Simulation summary

1. BaSrAl8 in P4/mmm, 1 + 1 superlattice: LDA density of states within about 0.4 eV of the Fermi level 0.281 states/eV per atom
2. ZrSnSe₂S₂ in P2/m, (2,2) superlattice: r2SCAN+D3(BJ) density of states within about 0.4 eV of the Fermi level 0.130 states/eV per atom